- amorphous Ga0.8B0.2O0.91N0.39 on GaN: r2SCAN with hybrid band edges (remark: a learned potential made the glass) valence band discontinuity ΔE$_v$ (positive if higher in GaN) -0.153 eV
- FeCo (110)/Bi$_{12}$SiO$_{20}$ (110) contact: r2SCAN+rVV10 with HSE06 band edges (remark: this method failed a lab check: a barrier's change between two metals on one substrate) Schottky barrier to the valence band 1.91 eV
- Ti$_{0.6}$Ga$_{0.4}$O$_{1.31}$N$_{0.33}$–4H-SiC interface: r2SCAN with hybrid band edges (remark: a learned potential made the glass) valence band discontinuity ΔE$_v$ (positive if higher in 4H-SiC) 1.227 eV
- crystalline AlNb in contact with Al$_2$O$_3$, interfacial oxygen 4.5 nm⁻²: r2SCAN with HSE06 band edges (remark: a learned potential made the glass; doubtful) Schottky barrier to the valence band 4.32 eV
- Cu$_3$Ta in contact with Al$_2$O$_3$: r2SCAN with HSE06 band edges (remark: a learned potential made the glass; doubtful) Schottky barrier to the valence band 4.349 eV
- Ga$_{0.7}$Y$_{0.3}$O$_{1.5}$–GaN interface: r2SCAN with hybrid band edges (remark: a learned potential made the glass) valence band discontinuity ΔE$_v$ (positive if higher in GaN) 1.214 eV
- SiZrO$_4$–4H-SiC interface: r2SCAN with hybrid band edges (remark: a learned potential made the glass) valence band discontinuity ΔE$_v$ (positive if higher in 4H-SiC) 2.905 eV
- crystalline PdRe in contact with ZrO$_2$, interfacial oxygen 2 nm⁻²: r2SCAN with HSE06 band edges (remark: a learned potential made the glass; doubtful) Schottky barrier to the valence band 3.212 eV